First-principles data

Q: What does rVV10 give for cubic AlIn3N4 (aluminum indium nitride) in P-43m, no. 215?
A: The calculated widest band gap in the vicinity of the Fermi level is 0.445 eV and the calculated occupied-unoccupied gap is 0.445 eV.

Task: estimate the HSE06 result for Pb at the Li position (Pb_Li) in tetragonal lithium hydride in I4/mmm, no. 139 (1-in-27 doping, with -1% equibiaxial strain parallel to (001)).
Answer: calculated widest band gap in the vicinity of the Fermi level 1.083 eV and calculated occupied-unoccupied gap 0.000 eV

Task: estimate the LDA result for Cl at the S position (Cl_S) (next to 2 Hf and 1 Ti) in monoclinic Hf2TiS6 (hafnium titanium sulfide) in C2/m, no. 12 (1 in every 18 substituted).
Answer: calculated widest band gap in the vicinity of the Fermi level 0.515 eV and calculated occupied-unoccupied gap 0.000 eV

Q: What does PBE give for rhombohedral Ge4SSe2Te in R3m, no. 160?
A: The calculated widest band gap in the vicinity of the Fermi level is 0.444 eV and the calculated occupied-unoccupied gap is 0.444 eV.

Task: estimate the r²SCAN+D4 result for I substituting for Te (site 2 of 6) in CdZn5Te6 in P1 (1 in 12).
Answer: calculated widest band gap in the vicinity of the Fermi level 1.432 eV and calculated occupied-unoccupied gap 0.000 eV

Q: What does PBE0 give for InGaAl2N4 in R3m?
A: The calculated widest band gap in the vicinity of the Fermi level is 2.788 eV and the calculated occupied-unoccupied gap is 2.788 eV.

Q: What does PBE give for a neutral Pb vacancy in CsPbBr3 in I4/mcm (30-atom cell)?
A: The calculated widest band gap in the vicinity of the Fermi level is 2.285 eV and the calculated occupied-unoccupied gap is 0.000 eV.

Task: estimate the HSEsol result for a neutral missing Ba atom (v_Ba) (site 2 of 2) in trigonal barium iodide in P31m, no. 157 (27-atom simulation cell).
Answer: calculated widest band gap in the vicinity of the Fermi level 3.921 eV, calculated occupied-unoccupied gap 0.114 eV, net spin magnetisation per cell 2 μ_B and highest spin magnetic moment among all atomic sites 0.171 μ_B